Relaxed structures from a DFT study of these cases:
- a Ge dangling bond (backed by two Si and one Ge) with added F near the interface of SiO2 on relaxed Si0.5Ge0.5(001)
- a Ge dangling bond (backed by two Si and one Ge) near the interface of SiO2 on relaxed Si0.5Ge0.5(001)

They can include metastable forms and reference structures, such as a clean host or a free molecule. Learned potentials proposed many of the starting structures, and made any amorphous part.

A periodic cell (FGe47H3O72Si89), relaxed in r2SCAN:
212
Lattice="11.1006 0 0 0 11.1006 0 0.0499 0.6202 30.3851" pbc="T T T"
O 10.43 5.545 0.131
O 10.96 0.367 0.324
O 5.342 9.17 0.418
O 3.5 10.947 0.445
Ge 1.678 7.324 0.484
Ge 6.618 1.116 0.563
Si 4.692 4.804 0.695
Si 6.624 6.307 0.739
Si 0.963 1.482 0.8
Si 9.938 10.278 0.805
Si 9.515 4.46 0.92
Si 5.85 8.298 1.717
Si 2.7 0.326 1.832
Ge 5.642 2.965 1.905
Si 2.852 5.748 1.882
Ge 0.111 8.575 1.932
Si 8.259 0.159 2.07
Ge 10.977 3.047 2.106
Si 8.197 5.667 2.336
Ge 4.236 7.182 3.239
Ge 4.145 1.589 3.276
Si 1.462 4.384 3.308
Si 6.981 9.738 3.305
Si 1.534 9.9 3.311
Ge 9.74 7.186 3.359
Ge 9.613 1.582 3.47
Si 6.942 4.18 3.557
Ge 5.539 11.181 4.647
Ge 0.045 0.128 4.707
Si 2.801 2.993 4.702
Ge 0.04 5.719 4.722
Ge 5.513 5.681 4.748
Si 2.863 8.535 4.704
Si 8.376 8.528 4.774
Si 8.33 2.924 4.93
Ge 1.446 1.567 6.095
Si 4.118 4.334 6.147
Ge 1.467 7.128 6.098
Ge 6.998 7.081 6.114
Si 4.167 9.883 6.121
Si 9.731 9.89 6.14
Ge 6.937 1.461 6.159
Si 9.741 4.352 6.16
Ge 0.049 2.972 7.518
Ge 5.551 2.951 7.511
Si 2.769 5.695 7.518
Si 8.351 5.689 7.525
Ge 0.044 8.524 7.517
Ge 5.589 8.525 7.497
Si 2.797 11.243 7.496
Si 8.351 11.211 7.533
Ge 4.14 1.547 8.912
Ge 9.717 1.546 8.893
Si 1.432 4.333 8.916
Si 6.991 4.31 8.896
Ge 4.158 7.106 8.879
Ge 9.705 7.106 8.905
Si 1.45 9.887 8.91
Si 6.989 9.869 8.911
Si 2.797 2.978 10.29
Si 8.364 2.956 10.278
Ge 5.563 5.683 10.269
Ge 11.102 5.668 10.295
Si 2.808 8.509 10.286
Si 8.328 8.513 10.284
Ge 0.036 11.244 10.304
Ge 5.585 11.246 10.296
Si 9.689 9.87 11.647
Ge 1.453 1.587 11.703
Ge 7.011 1.575 11.696
Si 4.154 4.334 11.671
Si 9.699 4.301 11.691
Ge 1.44 7.069 11.667
Ge 6.965 7.1 11.675
Si 4.176 9.872 11.666
Si 8.316 5.665 13.036
Ge 11.074 8.474 12.995
Si 2.848 11.256 13.036
Ge 0.033 2.997 13.12
Ge 5.605 3.042 13.064
Si 2.775 5.639 13.084
Ge 5.542 8.501 13.087
Si 8.372 11.235 13.063
Si 1.393 9.877 14.274
Ge 4.26 1.575 14.429
Ge 9.71 6.997 14.416
Si 7.028 9.839 14.421
Ge 9.706 1.569 14.48
Si 6.94 4.442 14.517
Ge 4.075 7.082 14.47
Si 1.455 4.314 14.572
Si 2.625 8.513 15.73
Si 8.322 3.03 15.81
Si 8.386 8.456 15.774
Ge 0.082 11.209 15.778
Ge 5.713 11.235 15.819
Si 2.826 2.859 15.902
Ge 0.054 5.736 15.972
Ge 5.513 5.833 15.965
Ge 3.748 10.245 16.87
Si 2.009 0.838 16.98
Si 10.19 9.4 16.961
Si 0.836 7.751 17.097
Si 7.132 1.558 17.159
Ge 9.817 4.154 17.335
Si 4.219 4.258 17.252
Si 6.951 7.312 17.271
H 10.807 3.082 17.812
O 8.364 0.915 18.07
O 7.628 6.19 18.23
O 6.376 8.456 18.314
H 3.935 9.861 18.331
Si 5.494 2.631 18.417
O 3.269 5.071 18.368
O 9.793 9.832 18.506
O 1.826 0.732 18.641
O 1.058 7.654 18.747
O 4.324 1.551 18.827
Si 8.797 5.459 19.068
Si 8.905 10.994 19.201
O 0.865 5.188 19.53
Si 2.884 1.545 19.565
O 2.215 2.997 19.62
Si 2.349 4.578 19.614
O 9.827 6.61 19.591
O 6.173 3.106 19.812
Si 0.325 6.688 19.821
Si 6.545 9.088 19.8
O 7.58 10.322 19.853
O 9.839 0.668 20.294
O 5.098 9.61 20.34
O 8.105 4.777 20.375
Si 6.667 4.211 20.866
O 5.541 5.373 20.91
O 7.06 7.96 20.864
O 2.957 4.992 21.043
O 3.151 1.023 21.055
O 3.87 7.411 21.092
O 0.656 7.139 21.331
Si 4.169 5.895 21.571
Si 4.302 8.894 21.568
Si 10.396 11.395 21.777
O 3.008 9.723 22.034
O 9.895 9.878 21.995
O 0.897 11.399 22.036
Si 2.495 11.252 22.236
O 6.817 3.473 22.282
Si 6.825 7.941 22.472
O 5.403 8.692 22.764
O 9.73 1.272 22.865
Si 0.519 6.897 22.919
O 6.832 6.431 23.029
O 4.177 5.786 23.185
O 10.996 5.454 23.283
O 7.988 8.679 23.268
Si 9.521 9.104 23.352
O 1.947 7.066 23.639
O 10.595 7.946 23.567
O 3.033 0.643 23.679
Si 6.494 3.047 23.803
O 5.086 2.278 23.919
Si 9.207 1.968 24.221
O 9.693 3.481 24.176
O 7.596 1.968 24.278
Si 3.187 6.328 24.351
Si 10.066 4.986 24.523
Si 7.134 5.913 24.541
O 9.571 10.038 24.632
Si 3.984 1.424 24.735
O 6.534 4.412 24.694
O 8.736 5.882 24.706
O 2.716 5.07 25.232
O 3.929 7.404 25.292
O 3.061 2.486 25.517
O 9.766 1.282 25.577
O 6.502 6.972 25.599
O 4.664 11.539 25.84
O 10.871 5.061 25.914
Si 10.125 10.838 25.879
O 0.63 10.661 26.016
Si 3.132 3.907 26.262
Si 5.168 7.577 26.318
O 5.246 9.138 26.75
O 4.578 4.189 26.922
Si 4.476 10.526 27.103
O 9.448 10.237 27.223
O 2.887 10.272 27.291
Si 1.422 10.906 27.411
O 2.131 3.872 27.503
Si 10.601 5.014 27.499
O 1.382 1.381 27.709
O 4.934 6.7 27.658
O 9.1 5.525 27.839
O 10.798 3.501 28.082
Si 5.134 5.148 28.095
O 0.563 6.035 28.192
Si 1.177 2.859 28.296
O 6.679 4.722 28.252
O 4.98 11.129 28.54
Si 10.138 9.689 28.579
O 0.602 10.156 28.589
O 10.191 8.091 28.738
Si 7.958 5.374 28.971
F 7.46 2.113 29.425
Si 0.152 7.039 29.397
O 4.385 4.978 29.524
O 7.445 6.789 29.638
O 9.319 10.305 29.822
O 1.593 2.843 29.851
O 8.551 4.441 30.175
Si 5.006 11.233 30.173
H 2.759 8.943 30.35

A periodic cell (FGe47H3O72Si89), relaxed in r2SCAN:
212
Lattice="11.1006 0 0 0 11.1006 0 0.0499 0.6202 30.3851" pbc="T T T"
Si 4.895 10.48 0.018
O 10.348 5.539 0.058
O 10.928 0.413 0.294
Ge 1.609 7.323 0.414
Si 6.633 6.244 0.507
O 6.317 7.842 0.521
O 3.388 10.915 0.493
Ge 6.558 1.109 0.568
Si 4.653 4.798 0.6
Si 0.925 1.517 0.814
Si 9.91 10.314 0.775
Si 9.473 4.444 0.882
Si 5.53 8.764 1.646
Si 2.825 5.782 1.811
Si 2.624 0.346 1.883
Ge 5.593 3.001 1.881
Ge 0.082 8.606 1.891
Si 8.245 0.218 2.052
Ge 10.953 3.097 2.108
Si 8.131 5.717 2.232
Ge 4.175 7.283 3.151
Ge 4.092 1.646 3.273
Si 1.437 4.445 3.285
Ge 9.678 7.226 3.293
Si 1.464 9.922 3.326
Si 6.915 9.852 3.296
Ge 9.579 1.636 3.461
Si 6.897 4.251 3.506
Ge 5.5 0.171 4.66
Ge 11.091 0.172 4.708
Si 2.757 3.053 4.692
Ge 5.466 5.767 4.683
Ge 11.091 5.778 4.683
Si 2.817 8.571 4.692
Si 8.314 8.575 4.722
Si 8.285 2.995 4.895
Ge 1.412 1.608 6.083
Si 4.087 4.405 6.111
Si 9.708 4.4 6.135
Ge 6.959 7.128 6.082
Ge 1.421 7.168 6.084
Si 4.132 9.927 6.102
Si 9.676 9.921 6.116
Ge 6.908 1.538 6.154
Si 2.765 0.181 7.484
Si 8.313 0.155 7.514
Ge 0.013 3.013 7.5
Ge 5.516 3.019 7.496
Si 2.732 5.737 7.502
Si 8.316 5.733 7.501
Ge 5.556 8.567 7.479
Ge 11.102 8.567 7.5
Ge 4.114 1.591 8.894
Ge 9.69 1.579 8.879
Si 1.405 4.366 8.903
Si 6.964 4.355 8.887
Ge 4.128 7.143 8.863
Ge 9.674 7.14 8.893
Si 1.418 9.922 8.896
Si 6.959 9.908 8.898
Si 2.771 3.009 10.281
Si 8.337 2.986 10.266
Ge 5.535 5.719 10.261
Ge 11.075 5.7 10.286
Si 2.781 8.541 10.275
Si 8.301 8.546 10.274
Ge 5.559 11.283 10.285
Ge 11.11 11.277 10.296
Si 9.67 9.894 11.64
Ge 1.435 1.61 11.697
Ge 6.993 1.6 11.693
Si 9.68 4.322 11.682
Si 4.135 4.358 11.666
Ge 1.423 7.093 11.663
Ge 6.945 7.125 11.669
Si 4.155 9.898 11.656
Si 8.295 5.68 13.029
Ge 11.058 8.498 12.993
Si 2.832 11.277 13.033
Ge 11.118 3.015 13.117
Ge 5.585 3.063 13.065
Si 2.76 5.658 13.085
Ge 5.523 8.521 13.082
Si 8.356 11.253 13.063
Si 1.386 9.894 14.276
Ge 4.25 1.585 14.434
Ge 9.699 7.005 14.406
Si 7.016 9.846 14.42
Ge 9.7 1.581 14.482
Si 6.931 4.453 14.522
Ge 4.072 7.093 14.476
Si 1.446 4.321 14.574
Si 2.618 8.523 15.73
Si 8.315 3.035 15.816
Si 8.375 8.453 15.771
Ge 0.079 11.22 15.789
Ge 5.709 11.241 15.823
Si 2.816 2.862 15.914
Ge 0.039 5.739 15.966
Ge 5.509 5.839 15.983
Si 10.186 9.395 16.945
Ge 3.747 10.246 16.88
Si 2.008 0.839 17.006
Si 0.829 7.747 17.091
Si 7.143 1.548 17.17
Si 4.224 4.245 17.265
Ge 9.814 4.155 17.341
Si 6.965 7.304 17.296
H 10.815 3.084 17.799
O 8.382 0.91 18.08
O 7.635 6.18 18.26
O 6.414 8.458 18.341
H 3.951 9.847 18.335
Si 5.5 2.609 18.428
O 3.285 5.048 18.397
O 9.787 9.804 18.495
O 1.834 0.727 18.67
O 1.046 7.64 18.74
O 4.328 1.535 18.849
Si 8.8 5.436 19.099
Si 8.935 10.983 19.202
O 0.883 5.175 19.548
Si 2.896 1.527 19.602
Si 2.364 4.562 19.644
O 9.835 6.579 19.632
O 2.231 2.981 19.672
O 6.188 3.075 19.821
Si 0.337 6.674 19.83
Si 6.588 9.086 19.827
O 7.614 10.329 19.881
O 9.913 0.628 20.277
O 8.117 4.733 20.403
O 5.14 9.6 20.371
Si 6.675 4.166 20.891
O 5.567 5.343 20.918
O 7.114 7.96 20.889
O 3.172 1 21.092
O 2.973 4.989 21.07
O 3.922 7.389 21.107
O 0.695 7.144 21.329
Si 4.204 5.873 21.586
Si 4.35 8.869 21.591
Si 10.448 11.351 21.768
O 3.044 9.683 22.047
O 9.939 9.834 21.981
O 0.941 11.36 22.095
O 6.766 3.409 22.305
Si 2.545 11.211 22.28
Si 6.879 7.926 22.496
O 9.742 1.23 22.825
O 5.451 8.665 22.79
Si 0.572 6.889 22.917
O 6.893 6.407 23.034
O 4.228 5.754 23.199
O 11.055 5.44 23.265
O 8.04 8.665 23.304
Si 9.578 9.088 23.359
O 2.003 7.05 23.635
O 10.649 7.927 23.583
O 3.127 0.544 23.729
Si 6.519 2.998 23.848
O 9.685 3.474 24.05
O 5.13 2.214 24.073
Si 9.247 1.95 24.174
O 7.64 1.92 24.28
Si 3.218 6.278 24.357
Si 10.109 4.944 24.479
Si 7.198 5.883 24.544
O 9.672 10.05 24.617
O 6.608 4.38 24.707
O 8.802 5.867 24.706
Si 4.008 1.34 24.842
O 2.702 5.001 25.188
O 3.963 7.313 25.339
O 9.861 1.31 25.531
O 3.007 2.407 25.52
O 6.556 6.94 25.599
O 10.917 4.912 25.87
Si 10.194 10.867 25.869
O 4.637 11.497 26.03
O 0.693 10.684 26.065
Si 3.112 3.845 26.227
Si 5.217 7.496 26.345
O 4.58 4.111 26.84
O 5.264 9.051 26.805
O 9.465 10.289 27.197
Si 4.485 10.407 27.252
Si 10.616 4.885 27.449
O 2.893 10.14 27.401
O 2.154 3.851 27.506
Si 1.463 10.859 27.483
O 9.076 5.296 27.731
O 5.021 6.581 27.665
O 1.533 1.326 27.816
O 10.849 3.393 28.07
Si 5.142 5.007 28.056
O 0.494 5.988 28.14
O 6.657 4.48 28.228
Si 1.246 2.818 28.329
Si 10.105 9.693 28.557
O 0.573 10.136 28.623
O 10.133 8.084 28.654
O 4.981 10.846 28.764
Si 7.966 5.135 28.885
Si 0.077 7.018 29.322
F 7.335 2.016 29.38
O 4.345 4.853 29.462
O 7.472 6.576 29.476
O 9.293 10.309 29.804
O 1.619 2.88 29.893
O 8.588 4.296 30.142
H 2.7 8.922 30.251

A periodic cell (FGe47H3O72Si89), relaxed in HSE06:
212
Lattice="11.1006 0 0 0 11.1006 0 0.0499 0.6202 30.3851" pbc="T T T"
O 10.423 5.563 0.159
O 10.953 0.354 0.352
O 5.345 9.165 0.431
Ge 1.683 7.317 0.499
O 3.511 10.94 0.463
Ge 6.622 1.107 0.567
Si 4.699 4.811 0.718
Si 0.959 1.473 0.793
Si 6.628 6.307 0.767
Si 9.94 10.262 0.825
Si 9.513 4.468 0.937
Si 5.851 8.299 1.731
Si 2.701 0.329 1.834
Ge 5.649 2.959 1.909
Si 2.856 5.748 1.901
Ge 0.12 8.567 1.95
Si 8.259 0.151 2.079
Ge 10.986 3.047 2.107
Si 8.199 5.666 2.358
Ge 4.237 7.188 3.249
Ge 4.145 1.593 3.282
Si 1.468 4.381 3.319
Si 6.983 9.736 3.316
Si 1.54 9.905 3.318
Ge 9.743 7.188 3.375
Ge 9.615 1.582 3.471
Si 6.943 4.173 3.566
Ge 5.54 11.182 4.649
Ge 0.047 0.13 4.71
Si 2.805 2.996 4.71
Ge 0.044 5.717 4.729
Ge 5.516 5.682 4.749
Si 2.867 8.542 4.712
Si 8.378 8.531 4.785
Si 8.335 2.923 4.935
Ge 1.449 1.568 6.099
Ge 1.471 7.131 6.102
Ge 7.001 7.079 6.117
Si 4.169 9.888 6.128
Si 9.734 9.895 6.145
Ge 6.939 1.46 6.162
Si 4.12 4.339 6.151
Si 9.743 4.352 6.165
Ge 0.052 2.974 7.519
Ge 5.554 2.955 7.511
Si 2.773 5.698 7.521
Si 8.354 5.689 7.527
Ge 0.046 8.528 7.519
Ge 5.592 8.527 7.497
Si 2.8 11.245 7.5
Si 8.355 11.213 7.537
Ge 4.142 1.552 8.913
Ge 9.72 1.55 8.895
Si 1.437 4.336 8.916
Si 6.995 4.313 8.896
Ge 4.16 7.111 8.88
Ge 9.707 7.109 8.906
Si 1.455 9.89 8.911
Si 6.993 9.871 8.911
Si 2.799 2.983 10.29
Si 8.367 2.961 10.276
Ge 5.567 5.686 10.267
Ge 11.106 5.671 10.293
Si 2.811 8.513 10.285
Si 8.33 8.516 10.284
Ge 0.04 11.248 10.304
Ge 5.589 11.248 10.293
Si 9.691 9.874 11.642
Ge 1.456 1.591 11.704
Ge 7.014 1.578 11.691
Si 4.156 4.339 11.667
Si 9.7 4.306 11.686
Ge 1.444 7.073 11.665
Ge 6.967 7.104 11.676
Si 4.177 9.876 11.662
Si 8.319 5.667 13.032
Ge 11.076 8.479 12.991
Si 2.853 11.258 13.033
Ge 0.034 3.003 13.116
Ge 5.607 3.046 13.056
Si 2.779 5.643 13.079
Ge 5.541 8.506 13.085
Si 8.376 11.237 13.055
Si 1.397 9.88 14.268
Ge 4.262 1.579 14.422
Ge 9.71 7.004 14.411
Si 7.032 9.845 14.412
Ge 9.705 1.574 14.472
Si 6.944 4.444 14.51
Ge 4.072 7.088 14.47
Si 1.457 4.322 14.564
Si 2.618 8.519 15.729
Si 8.323 3.031 15.804
Si 8.386 8.463 15.765
Ge 0.087 11.215 15.762
Ge 5.718 11.242 15.808
Si 2.826 2.865 15.886
Ge 0.052 5.742 15.962
Ge 5.518 5.833 15.955
Si 10.19 9.412 16.947
Ge 3.749 10.256 16.856
Si 2.014 0.849 16.962
Si 0.825 7.758 17.095
Si 7.13 1.565 17.158
Si 4.217 4.257 17.235
Ge 9.827 4.15 17.322
Si 6.958 7.311 17.26
H 10.818 3.076 17.796
O 8.347 0.93 18.088
O 7.651 6.19 18.201
O 3.271 5.069 18.35
O 6.378 8.443 18.308
H 3.939 9.873 18.318
Si 5.481 2.632 18.404
O 9.792 9.857 18.486
O 1.822 0.75 18.621
O 1.035 7.653 18.744
O 4.314 1.548 18.801
Si 8.797 5.446 19.056
Si 8.9 10.998 19.2
Si 2.882 1.55 19.548
O 0.872 5.187 19.511
O 2.225 3.005 19.613
Si 2.356 4.583 19.597
O 9.824 6.586 19.602
O 6.137 3.111 19.804
Si 0.32 6.677 19.819
Si 6.542 9.079 19.789
O 7.583 10.307 19.842
O 9.827 0.661 20.305
O 8.087 4.758 20.345
O 5.096 9.607 20.319
Si 6.654 4.202 20.856
O 5.539 5.369 20.928
O 7.047 7.958 20.859
O 3.151 1.03 21.036
O 2.96 5.007 21.021
O 3.88 7.419 21.097
O 0.651 7.114 21.331
Si 4.166 5.902 21.57
Si 4.306 8.907 21.556
Si 10.403 11.402 21.783
O 3.014 9.738 22.019
O 9.92 9.887 22.018
O 0.905 11.418 22.023
Si 2.5 11.265 22.223
O 6.823 3.458 22.265
Si 6.817 7.956 22.465
O 5.405 8.721 22.752
O 9.745 1.275 22.876
Si 0.505 6.883 22.919
O 6.815 6.454 23.034
O 4.149 5.789 23.181
O 7.984 8.696 23.243
O 10.983 5.442 23.287
Si 9.518 9.1 23.355
O 10.573 7.926 23.555
O 3.035 0.653 23.667
O 1.923 7.059 23.653
Si 6.5 3.04 23.786
O 5.112 2.24 23.902
Si 9.225 1.962 24.237
O 9.749 3.459 24.229
O 7.618 1.992 24.277
Si 3.172 6.33 24.355
Si 10.064 4.983 24.535
Si 7.114 5.908 24.532
Si 3.997 1.418 24.725
O 6.503 4.411 24.664
O 8.711 5.846 24.692
O 9.554 9.998 24.657
O 2.725 5.074 25.247
O 3.924 7.405 25.287
O 3.098 2.501 25.501
O 9.753 1.246 25.586
O 6.49 6.959 25.6
O 4.654 11.531 25.841
O 10.856 5.117 25.927
Si 10.11 10.808 25.893
O 0.615 10.626 26.021
Si 3.143 3.908 26.268
Si 5.16 7.576 26.314
O 5.238 9.136 26.744
O 4.573 4.195 26.952
Si 4.469 10.52 27.104
O 9.44 10.223 27.244
O 2.88 10.268 27.289
Si 1.412 10.893 27.405
O 2.125 3.851 27.492
Si 10.593 5.02 27.508
O 1.365 1.371 27.676
O 4.926 6.706 27.657
O 9.096 5.528 27.863
O 10.79 3.493 28.048
Si 5.13 5.163 28.113
O 0.561 6.011 28.226
Si 1.161 2.843 28.272
O 6.674 4.74 28.274
O 4.97 11.112 28.546
Si 10.143 9.68 28.592
O 0.6 10.16 28.596
O 10.209 8.085 28.74
Si 7.955 5.383 28.994
F 7.466 2.104 29.437
Si 0.153 7.031 29.414
O 4.388 5.008 29.544
O 7.443 6.793 29.668
O 1.565 2.814 29.828
O 9.33 10.283 29.843
O 8.551 4.45 30.193
Si 5.008 11.222 30.178
H 2.766 8.929 30.355
